When the H-transfer step from adsorbed BHF2 to the Mo(111) surface, BHF2* → BF2* + H* is calculated with harmonic transition-state theory on rev-vdW-DF2 (remark: this method missed its lab check on barriers; no saddle was found on the path), the 200 °C forward rate constant, log10(k/s⁻¹) is 12.7, the 300 °C forward rate constant, log10(k/s⁻¹) is 13.0, the 400 °C forward rate constant, log10(k/s⁻¹) is 13.1, the log10 of the backward rate constant in site⁻¹ s⁻¹ at 300 °C and unit coverages is 11.0 and the log10 of the reactive sticking coefficient at 300 °C is 0.0.